## Ge3Si3N8 (space group Pm), +1.5% [100] uniaxial strain
GGA-PBEsol results
electron effective mass m*: 0.36 m_e